Simulation summary

We ran hybrid DFT (HSE06) on a Cl dopant on a C site adjacent to an As dopant on a Si site in 4H-SiC (space group #186) (at h-C and h-Si lattice sites, total magnetization 1 μB for q = +1 and 0 μB for q = 0) (remark: depends on the cell's size; such values missed their lab check) and found that its energy released on relaxing charge state +1 from the equilibrium geometry of charge state 0 to its own is 0.48 eV, its electron–phonon coupling strength (Huang–Rhys factor) in charge state +1, from the geometry of charge state 0 is 8.2, its energy of the effective phonon mode at charge +1, 1D configuration coordinate for the +1/0 transition is 53 meV, its energy released on relaxing charge state 0 from the equilibrium geometry of charge state +1 to its own is 0.32 eV, its electron–phonon coupling strength (Huang–Rhys factor) in charge state 0, from the geometry of charge state +1 is 5.1 and its energy of the effective phonon mode at charge 0, 1D configuration coordinate for the +1/0 transition is 54 meV.
When a Sb substitutional adjacent to a Pt substitutional in diamond cubic Si (space group #227) (N↑ − N↓ equivalent to 1 μB at q = 0 and 0 μB at q = -1) is calculated with HISS (remark: the spin is unsure; such values missed their lab check), the energy released on relaxing charge state 0 from the equilibrium geometry of charge state -1 to its own is 0.22 eV, the electron–phonon coupling strength (Huang–Rhys factor) in charge state 0, from the geometry of charge state -1 is 16, the energy of the effective phonon mode at charge 0, 1D configuration coordinate for the 0/-1 transition is 14 meV, the energy released on relaxing charge state -1 from the equilibrium geometry of charge state 0 to its own is 0.19 eV, the electron–phonon coupling strength (Huang–Rhys factor) in charge state -1, from the geometry of charge state 0 is 12 and the energy of the effective phonon mode at charge -1, 1D configuration coordinate for the 0/-1 transition is 16 meV.
When a Te dopant on an O site in alpha-Al₂O₃ (N↑ − N↓ equivalent to 0 μB at q = +6 and 1 μB at q = +5) is calculated with HISS (remark: it has rearranged away from the named sites; the same atoms are lower as another defect; an unsure charge correction; such values missed their lab check), the energy released on relaxing charge state +6 from the equilibrium geometry of charge state +5 to its own is 1.72 eV, the electron–phonon coupling strength (Huang–Rhys factor) in charge state +6, from the geometry of charge state +5 is 43, the energy of the effective phonon mode at charge +6, 1D configuration coordinate for the +6/+5 transition is 34 meV, the energy released on relaxing charge state +5 from the equilibrium geometry of charge state +6 to its own is 2.39 eV, the electron–phonon coupling strength (Huang–Rhys factor) in charge state +5, from the geometry of charge state +6 is 78 and the energy of the effective phonon mode at charge +5, 1D configuration coordinate for the +6/+5 transition is 27 meV.
When a N-site vacancy adjacent to a Fe dopant on a Ga site in α-GaN (M_tot = 5 μ_B at q = +3, M_tot = 4 μ_B at q = +2, metastable state at q = +3) is calculated with HISS (remark: such values missed their lab check), the energy released on relaxing charge state +3 from the equilibrium geometry of charge state +2 to its own is 0.48 eV, the electron–phonon coupling strength (Huang–Rhys factor) in charge state +3, from the geometry of charge state +2 is 9.0, the energy of the effective phonon mode at charge +3, 1D configuration coordinate for the +3/+2 transition is 45 meV, the energy released on relaxing charge state +2 from the equilibrium geometry of charge state +3 to its own is 0.48 eV, the electron–phonon coupling strength (Huang–Rhys factor) in charge state +2, from the geometry of charge state +3 is 9.2 and the energy of the effective phonon mode at charge +2, 1D configuration coordinate for the +3/+2 transition is 45 meV.
We ran DD-r2SCAN on a C dopant on a Si site adjacent to a B dopant on a Si site in beta-Si₃N₄ (N↑ − N↓ equivalent to 0 μB at q = -1 and 1 μB at q = -2) (remark: the pair isn't bound at some charges; from an extrapolated curve; such values missed their lab check) and found that its energy released on relaxing charge state -2 from the equilibrium geometry of charge state -1 to its own is 2.76 eV and its electron–phonon coupling strength (Huang–Rhys factor) in charge state -2, from the geometry of charge state -1 is 59.
We ran DD-r2SCAN on P on O's site in β-Ga2O3 (space group C2/m) (on the O site with 4 Ga neighbours at a mean 2.01 Å, and after taking an electron on the O site with 3 Ga neighbours at a mean 1.87 Å, net spin 0 μB at charge +7 and 1 μB at charge +6) (remark: it has rearranged away from the named sites; the same atoms are lower as another defect; one charge is never the lowest (negative U); an unsure charge correction; such values missed their lab check) and found that its energy released on relaxing charge state +7 from the equilibrium geometry of charge state +6 to its own is 2.60 eV.
We ran HISS on a H interstitial defect adjacent to a F dopant on an O site in ordered Hf₀.₅Zr₀.₅O₂ (space group #7) (at an O site coordinated by 1 Hf and 2 Zr (mean distance 2.11 Å), magnetic moment 1 μB in charge state -1 and 0 μB in charge state -2) (remark: one charge is never the lowest (negative U); such values missed their lab check) and found that its energy released on relaxing charge state -1 from the equilibrium geometry of charge state -2 to its own is 1.51 eV.
We ran DFT (r2SCAN) on Ba on Hf's site next to a vacancy of O in monoclinic HfO2 (space group P21/c) (on the O site with 3 Hf neighbours at a mean 2.08 Å, net spin 0 μB at charge -2 and 1 μB at charge -3) (remark: a lower electronic state was found; one charge would lose its carrier to a band; such values missed their lab check) and found that its energy released on relaxing charge state -2 from the equilibrium geometry of charge state -3 to its own is 0.76 eV, its electron–phonon coupling strength (Huang–Rhys factor) in charge state -2, from the geometry of charge state -3 is 19, its energy of the effective phonon mode at charge -2, 1D configuration coordinate for the -2/-3 transition is 30 meV and its energy of the effective phonon mode at charge -3, 1D configuration coordinate for the -2/-3 transition is 28 meV.